DFT results

We ran DFT-r2SCAN on In2AlP2As (P3m1) (-0.8% biaxial strain in the (0001) plane) and found that its theoretical VBM–CBM gap is 1.06 eV.

We ran mBEEF on NiPt4Al5 (P3m1) (on the lattice of NiAg4Al5) and found that its theoretical VBM–CBM gap is 0.00 eV.

We ran DFT-HSE06 on NbGaO2 (No. 166) and found that its theoretical VBM–CBM gap is 0.00 eV.

We ran DFT-HSE06 on Nb4W2Mo3 (P-3m1) (+1% biaxial strain in the (0001) plane) and found that its theoretical VBM–CBM gap is 0.00 eV.